LiCaYN2 in P3m1 was studied in r2SCAN+rVV10, where its computed band gap equals 2.20 eV.
SrAg2Sn2Te4 in R-3m was studied in HSE06, where its computed band gap equals 1.24 eV.
Mg₂Rh in Pnma was studied in r2SCAN, where its computed band gap equals 0.00 eV.
Within HSE06, GeTe3I2 in P-3m1 is found to have a computed band gap of 1.12 eV.
Fe7SnN2 in I-42m was studied in r2SCAN, where its computed band gap equals 0.00 eV.
Within HSE06, Ba₂BiScO₆ in Fm3̄m is found to have a computed band gap of 3.66 eV.
MgIn₂Cl₄ in I4/mmm was studied in DD-r2SCANH with spin-orbit coupling, where its computed band gap equals 4.75 eV.
BiSb3O6 in P-1 was studied in r2SCAN+rVV10, where its computed band gap equals 2.29 eV.
NaBeF₃ in Cc was studied in HSE06, where its computed band gap equals 9.52 eV.
RbInS₂ in I4/mcm was studied in r2SCAN+rVV10, where its computed band gap equals 2.70 eV.
LiAl₂Se₃I in Cm was studied in r2SCAN+rVV10, where its computed band gap equals 2.41 eV.
Within HSE06, LiNbO3-type ZnTiO3 in R3c is found to have a computed band gap of 4.56 eV. When ZnTiO3 (R-3) is measured, the band gap is 3.1 eV.